Simulation summary

[r²SCAN] Ir₂NiAgAl₄ in No. 65: electron-phonon resistivity at 300 K = 17.1 μΩ-cm
[r²SCAN] Ta5Pt3 in Cmmm: electron-phonon resistivity at 300 K = 47.2 μΩ-cm